Task: estimate the DFT-PBEsol result for a (100)-oriented MnPdSrGe₂ surface (I4̄m2, No. 119) (d_slab = 6.4 Å).
Answer: surface energy 1.24 J/m²

Task: estimate the DFT (r2SCAN) result for FeTi2Si2 (P4/mbm).
Answer: lattice constant a 6.175 Å, lattice constant c 3.674 Å, density 4.926 g/cm³, mean distance to the nearest neighbour 2.419 Å and shortest distance between two atoms 2.339 Å

Task: estimate the DFT (r2SCAN) result for a F_Cl center in teepleite (Na₂H₄BO₄Cl) (1 out of 4).
Answer: calculated widest gap near the Fermi level 5.425 eV and calculated gap between filled and empty levels 5.425 eV

Task: estimate the DFT-PBEsol result for a (101̄0)-oriented Ni₃PtCo₃ surface (P6₃/m, No. 176) (d_slab = 11.5 Å).
Answer: work function 4.72 eV

Q: What does DFT (r2SCAN) give for Zn substituting for Ni (next to 3 Ni, 6 Ru and 5 Si) in RuNiSi (P3m1) (1 in 12)?
A: The density of states within about 0.4 eV of the Fermi level is 0.559 states/eV per atom.

Q: What does OFR2 give for a Vac_Zr⁰ center in Sn₂ZrSe₆ (P3̄m1, No. 164) (supercell size: 36 atoms, reference: pure elements) (remark: doubtful: it includes the strain energy of another functional's geometry)?
A: The formation energy is 6.80 eV.

Q: What does PBEsol+U give for vanadium on the Mg site in MgO (1 out of 27)?
A: The net spin moment of the cell is 3 μB and the largest spin moment on one atom is 2.440 μB.

Task: estimate the HSEsol result for Cu₄CaP₂ (R3̄m, No. 166).
Answer: density of states within about 0.4 eV of the Fermi level 0.114 states/eV per atom